Computed values

According to PET-OMat-S (machine-learned potential), a (110) slab of Co2 Ge1 Ru1 Si2 (space group P4mm) (8.1 Å thick film) has an E_surf of 0.93 J m-2. According to r2SCAN+SOC, a (10-10) slab of Pd1 Se2 Zr6 (space group P-62m) (12.9 Å thick film) (remark: doubtful: it includes the strain energy of another functional's geometry) has an E_surf of 1.27 J m-2. At the optB88-vdW level, the (001) surface of Y4Ge2N (space group I4/mmm) (22.6 Å film) (remark: doubtful: it includes the strain energy of another functional's geometry) shows an E_surf of 0.97 J m-2. At the DFT-HSE06 level, a (001) slab of C4 Ta2 Ti3 (space group C2/m) (19.6 Å thick film) (remark: doubtful: it includes the strain energy of another functional's geometry) shows an E_surf of 2.79 J m-2. At the PET-OMat-S (machine-learned potential) level, the (10-10) surface of Sr5Mg (space group P-62m) (6.1 Å film) shows an E_surf of 0.33 J m-2. According to HISS, a (100) slab of Bi1 Cu1 O3 (space group Pnma) (13.2 Å thick film) (remark: doubtful: it includes the strain energy of another functional's geometry) has an E_surf of 0.51 J m-2. At the vdW-DF2 level, a (100) slab of In1 Rh4 Sn6 (space group I-42m) (10.3 Å thick film) (remark: doubtful: it includes the strain energy of another functional's geometry) shows an E_surf of 0.80 J m-2. At the DFT-HSE06 level, the (010) surface of Ni4GeSi3 (space group Pmn21) (10.4 Å film) (remark: doubtful: it includes the strain energy of another functional's geometry) shows an E_surf of 2.34 J m-2. According to r2SCAN+SOC, a (11-20) slab of Ba1 La1 Pd2 Sb2 (space group P-3m1) (4.6 Å thick film) (remark: doubtful: it includes the strain energy of another functional's geometry) has an E_surf of 0.90 J m-2. According to DFT-HSE06, a (100) slab of trinickel aluminide (space group Pmmn) (8.1 Å thick film) (remark: doubtful: it includes the strain energy of another functional's geometry) has an E_surf of 2.00 J m-2. At the DFT-r2SCAN level, a (101) slab of Ir1 Nb3 Pt2 (space group P4/mmm) (8.2 Å thick film) shows an E_surf of 2.76 J m-2. At the PBEsol+U level, a (110) slab of As1 Cu1 O4 (space group I4_1md) (4.5 Å thick film) (remark: doubtful: it includes the strain energy of another functional's geometry) shows an E_surf of 0.34 J m-2. At the optB88-vdW level, a (110) slab of Rh1 Ru4 Sc5 (space group P4/mmm) (9.0 Å thick film) (remark: doubtful: it includes the strain energy of another functional's geometry) shows an E_surf of 2.06 J m-2. At the DFT-r2SCAN level, a (001) slab of Mn1 O5 Se2 (space group C2/c) (10.2 Å thick film) shows an E_surf of 0.24 J m-2. At the DFT-r2SCAN level, a (10-10) slab of Hf6 Pt1 Se2 (space group P-62m) (6.4 Å thick film) shows an E_surf of 1.27 J m-2. At the PET-MAD-S 1.6 (machine-learned potential) level, a (11-20) slab of Mg2 Rh1 Sr1 (space group R3m) (6.9 Å thick film) shows an E_surf of 0.84 J m-2. At the r2SCAN+SOC level, a (110) slab of Au2 Nb1 Zn3 (space group P4/mmm) (8.1 Å thick film) (remark: doubtful: it includes the strain energy of another functional's geometry) shows an E_surf of 1.37 J m-2. According to PET-OMAD-S (machine-learned potential), a (010) slab of As1 Ca1 Zn1 (space group C2/m) (10.5 Å thick film) has an E_surf of 0.65 J m-2. According to DFT-r2SCAN, a (110) slab of Mg2 Pt1 Sn1 (space group P4/mmm) (6.6 Å thick film) has an E_surf of 0.92 J m-2. According to DFT (LDA), the (110) surface of Sc2AgGa (space group P4/mmm) (4.7 Å film) (remark: doubtful: it includes the strain energy of another functional's geometry) has an E_surf of 1.42 J m-2. According to PET-OMat-S (machine-learned potential), a (110) slab of Al2 Ge1 S1 (space group I-42d) (7.9 Å thick film) has an E_surf of 0.59 J m-2. At the rMS-RPBEl level, the (110) surface of Co2CuAl2 (space group I4/mmm) (8.0 Å film) (remark: doubtful: it includes the strain energy of another functional's geometry) shows an E_surf of 1.65 J m-2. According to DFT-PBEsol, the (100) surface of RuB (space group Immm) (8.7 Å film) has an E_surf of 2.93 J m-2. At the DFT-PBEsol level, a (110) slab of Nb1 Ti1 (space group Pm-3m) (9.1 Å thick film) shows an E_surf of 2.04 J m-2.